Calculated properties

Zr on Si's site near the interface of Hf0.5Zr0.5O2/SiO2 on Si(001), 0.6 Å into amorphous Hf0.5Zr0.5O2 from interface 3 (the second SiO2/Hf0.5Zr0.5O2 interface), site bonded to 4 O
functional: TASK
remark: one site in one model; shallow levels aren't counted
single stable charge state over the full range of E_F in the Si gap: 0.00 e

O vacancy near the interface in HfO2/SiO2/Si(001), 0.8 Å into the a-SiO2 layer from interface 3, its second interface with HfO2, bonded to 2 Hf and 1 Si
functional: TASK
remark: one site in one model; shallow levels aren't counted; the defect moves or rebonds away from this site
single stable charge state over the full range of E_F in the Si gap: 0.00 e

regular Si-Si bond with added H and F near the interface of SiO2 on Si(001) (model 3), d_int = 1.6 Å (in Si, from interface #1)
functional: HSE06
remark: one site in one model; shallow levels aren't counted; its depth differs with its charge
single stable charge state over the full range of E_F in the Si gap: 0.00 e